First-principles data

[r²SCAN] PaSmO4 (Fd-3m, No. 227): shear modulus = 92 GPa, Young's modulus = 239 GPa